Al at the Σ13 (431)[-111] symmetric tilt grain boundary in fcc Cu, substituting for Cu 1.3 Å from the boundary plane, one solute atom per 0.98 nm² | r2SCAN meta-GGA (remark: this method missed its lab check) | segregation energy relative to a substitutional site in bulk Cu (negative = favorable segregation) -0.05 eV
interfacial Pd in the Cu(111)/Ti-TiN(111) coincidence interface (Ti-terminated TiN), substituting for Cu 1.1 Å from the interface plane, one solute atom per 0.66 nm², matched at 4:3 surface cells, rotated by 30°, TiN strained by -2.4% and -2.4% | r2SCAN meta-GGA (remark: not checked against measurements; an idealized interface, with no sites tried inside the TiN) | segregation energy relative to a substitutional site in bulk Cu (negative = favorable segregation) -0.08 eV